Calculated properties

At the r2SCAN+rVV10//rev-vdW-DF2 level, an adlayer of EtCp on Al/Co-terminated CoAl(110) (1.6 nm² surface supercell) (remark: not checked against measurements; the slab's lower magnetic state isn't used) shows a mean reaction energy per adsorbate for forming the adlayer from CH4(g) and H2(g), at 0.6 nm⁻² of 6.18 eV, a mean reaction energy per adsorbate for forming the adlayer from CH4(g) and H2(g), at 1.3 nm⁻² of 6.21 eV, a mean reaction energy per adsorbate for forming the adlayer from CH4(g) and H2(g), at 1.9 nm⁻² of 6.34 eV, a mean reaction energy per adsorbate for forming the adlayer from CH4(g) and H2(g), at 2.5 nm⁻² of 6.40 eV and a mean reaction energy per adsorbate for forming the adlayer from CH4(g) and H2(g), at 4.4 nm⁻² of 6.98 eV.

At the PBE0-D3(BJ) level, the gas-phase reaction Hf(MeCp)(OMe)3 → Hf(MeCp)(OMe)2 + OMe (remark: not checked against measurements) shows a ΔH_diss(298 K) of the bond of 442.5 kJ/mol and an entropy of reaction, ΔS_rxn (T = 298 K, P = 1 bar) of 181 J/(mol K).